Computed values

Crystal  Space group  Method  DOS near E$_{F}$ (about ±0.2 eV) [states/eV per atom]
BaMgAu$_{2}$Zn  I-4m2  r2SCAN+SOC  0.407